First-principles data

r2SCAN+rVV10 with HSE06 band edges predicts that a film of KSmS₂(101̄4) (R3̄m) on PbS(100) (Fm3̄m) (remark: 4f levels left out) has a hole barrier from KSmS₂ into PbS of -1.45 eV and an electron barrier from PbS into KSmS₂ of 1.19 eV.